Calculated properties

Hg3VO2F6 (C2/m) by r2SCAN+U+rVV10 -> electron mass 3° off the a-axis 0.38 mₑ, electron m* (∥ b) 0.44 mₑ, conduction-band effective mass at 3° from the normal to the (001) plane 0.99 mₑ
KAlSiO4 (P31c) by DFT (r2SCAN) -> electron mass m* in the basal (ab) plane 0.50 mₑ, c-axis electron effective mass 0.51 mₑ
Zn(IO3)2·2H2O (P-1) by r2SCAN+rVV10 -> electron effective mass at 17° from the b axis 0.65 mₑ, m_n* at 23° to the bc-plane normal 1.3 mₑ, conduction-band effective mass at 18° from the normal to the (001) plane 1.7 mₑ
triclinic C24H24CoN6O4 (P-1, no. 2) by r2SCAN+rVV10 -> electron effective mass at 7° from the b axis 11 mₑ, electron mass 6° off the a-axis 18 mₑ
orthorhombic Ba2 Bi1 In1 Se5 (Cmc21, no. 36) by r2SCAN+rVV10 -> electron effective mass along the a axis 0.16 mₑ, c-axis electron effective mass 0.28 mₑ, electron m* (∥ b) 0.50 mₑ
Cs3PdH5 (P4/mbm) by DFT (r2SCAN) -> electron mass m* in the basal (ab) plane 1.0 mₑ, c-axis electron effective mass 0.73 mₑ
tetragonal In1 O3 P1 (P-421c, no. 114) by r2SCAN+rVV10 -> electron mass m* in the basal (ab) plane 0.90 mₑ, c-axis electron effective mass 0.53 mₑ
trigonal Ca1 Mn1 Se2 (P-3m1, no. 164) by DFT (r2SCAN) -> electron mass m* in the basal (ab) plane 0.53 mₑ, c-axis electron effective mass 1.3 mₑ
orthorhombic Cr1 F5 Na1 O1 Rb2 (Fmm2, no. 42) by r2SCAN+U -> electron effective mass along the a axis 7.2 mₑ, electron m* (∥ b) 8.2 mₑ, c-axis electron effective mass 16 mₑ
tetragonal ordered Mg0.5Zn0.5Se (P-4m2, no. 115) by r2SCAN+rVV10 -> electron mass m* in the basal (ab) plane 0.17 mₑ, c-axis electron effective mass 0.19 mₑ
monoclinic Br2 Cl4 In2 U1 (C2/m, no. 12) by r2SCAN+U -> electron m* (∥ b) 17 mₑ, conduction-band effective mass at 23° from the normal to the (001) plane 31 mₑ
monoclinic Fr1 H4 I3 (C2/m, no. 12) by r2SCAN+rVV10 -> m_e* at 20° from [101] 0.32 mₑ, electron m* (∥ b) 2.5 mₑ
monoclinic bismuth thiophosphate (P21/c, no. 14) by r2SCAN+rVV10 -> electron mass 9° off the c-axis 0.48 mₑ, electron m* (∥ b) 0.72 mₑ, m_n* at 9° to the bc-plane normal 4.7 mₑ
monoclinic Ca1 Na2 O6 Os1 (P21/c, no. 14) by DFT (r2SCAN) -> electron mass 6° off the a-axis 0.73 mₑ, electron m* (∥ b) 0.76 mₑ, conduction-band effective mass at 6° from the normal to the (001) plane 1.7 mₑ
rhombohedral Ag1 Rh1 S2 (R3m, no. 160) by DFT (r2SCAN) -> electron mass m* in the basal (ab) plane 0.32 mₑ, c-axis electron effective mass 0.30 mₑ
CsRb2OsO4 (I-4m2) by DFT (r2SCAN) -> electron mass m* in the basal (ab) plane 6.9 mₑ, c-axis electron effective mass 14 mₑ